Computed values

MoCl5 adsorbed on a full inhibitor layer of (3-aminopropyl)triethoxysilane (bound by APTES → SiC7H18NO2* + C2H5O*; 1.3 per nm²), less one molecule per cell, on bare W(110) slab (cell footprint 1.48 nm²) was studied in transition-state theory on rev-vdW-DF2//r2SCAN+rVV10 (remark: not checked against measurements; its electronic state is in doubt; with estimated vibrations), where its activation energy for molecular desorption from the Arrhenius equation at 400 °C equals 6.47 eV, its decadic logarithm of the molecular desorption rate constant in s⁻¹ at 250 °C equals -43.7, its decadic logarithm of the molecular desorption rate constant in s⁻¹ at 400 °C equals -29.7 and its decadic logarithm of the molecular desorption rate constant in s⁻¹ at 550 °C equals -20.9.

Within transition-state theory on r2SCAN+rVV10, tetrakis(dimethylamido)hafnium adsorbed on bare RuO2(110) (1.18 nm² cell) (remark: r2SCAN+rVV10's magnetism here may be an artefact) is found to have an activation energy for molecular desorption from the Arrhenius equation at 250 °C of 4.65 eV, a log10 of the pre-exponential for desorption of the adsorbed molecule without reaction, in s⁻¹, at 250 °C of 24.2, a decadic logarithm of the molecular desorption rate constant in s⁻¹ at 150 °C of -31.1, a decadic logarithm of the molecular desorption rate constant in s⁻¹ at 250 °C of -20.5, a decadic logarithm of the molecular desorption rate constant in s⁻¹ at 350 °C of -13.4 and a decadic logarithm of the molecular desorption rate constant in s⁻¹ at 450 °C of -8.2.

Bis(cyclopentadienyl)nickel adsorbed on Si(100)-(2×1):H with one H per dimer atom (cell footprint 1.18 nm²) was studied in transition-state theory on HSE06-D3(BJ)//r2SCAN+rVV10 (remark: not checked against measurements), where its activation energy for molecular desorption from the Arrhenius equation at 250 °C equals 0.49 eV, its decadic logarithm of the molecular desorption rate constant in s⁻¹ at 150 °C equals 10.2, its decadic logarithm of the molecular desorption rate constant in s⁻¹ at 250 °C equals 11.3, its decadic logarithm of the molecular desorption rate constant in s⁻¹ at 350 °C equals 12.1 and its decadic logarithm of the molecular desorption rate constant in s⁻¹ at 450 °C equals 12.6.

Bis(hexafluoroacetylacetonato)copper adsorbed on a full inhibitor layer of butanethiol (bound by BuSH → C4H9S* + ½ H2; 6.1 per nm²) on bare Cu(111) slab (cell footprint 1.48 nm²) was studied in transition-state theory on optB88-vdW//r2SCAN+rVV10 (remark: not checked against measurements; with estimated vibrations), where its activation energy for molecular desorption from the Arrhenius equation at 250 °C equals 1.39 eV, its decadic logarithm of the molecular desorption rate constant in s⁻¹ at 150 °C equals 2.3, its decadic logarithm of the molecular desorption rate constant in s⁻¹ at 250 °C equals 5.4 and its decadic logarithm of the molecular desorption rate constant in s⁻¹ at 350 °C equals 7.6.